Simulation summary

Task: estimate the r2SCAN meta-GGA result for Sn2ZnPdBa (I-4m2).
Answer: product of resistivity and electron mean free path along the least favourable axis 17.0 ×10⁻¹⁶ Ω m²

Task: estimate the r2SCAN meta-GGA result for CrV4 (R-3m).
Answer: product of resistivity and electron mean free path along the least favourable axis 7.68 ×10⁻¹⁶ Ω m² and current spin polarization 27 %

Q: What does r2SCAN meta-GGA give for ZrMn2Ge2 (I4/mmm)?
A: The product of resistivity and electron mean free path along the least favourable axis is 16.3 ×10⁻¹⁶ Ω m² and the current spin polarization is 26 %.

Q: What does r2SCAN+rVV10 give for RhTa2Te6 (C2/m)?
A: The product of resistivity and electron mean free path along the least favourable axis is 69.9 ×10⁻¹⁶ Ω m².

Q: What does r2SCAN meta-GGA give for Zn2IrSc (Pmmn)?
A: The product of resistivity and electron mean free path along the least favourable axis is 16.9 ×10⁻¹⁶ Ω m².

Task: estimate the r2SCAN meta-GGA result for Sc6Sb3TeSe2 (C2/m).
Answer: product of resistivity and electron mean free path along the least favourable axis 19.5 ×10⁻¹⁶ Ω m²

Task: estimate the r2SCAN meta-GGA result for Nb14TaSb (P4/mmm).
Answer: product of resistivity and electron mean free path along the least favourable axis 8.11 ×10⁻¹⁶ Ω m²

Task: estimate the r2SCAN meta-GGA result for In3Cu2Y (P6/mmm).
Answer: product of resistivity and electron mean free path along the least favourable axis 22.8 ×10⁻¹⁶ Ω m²